## In3Sc6CdMg2 [C2/m]
r2SCAN results
remark: doubtful: the cell and its end members may not have kept one structure
enthalpy of mixing ΔH_mix from the P4/mmm end members MgSc2In and CdSc2In: 5.239 meV per atom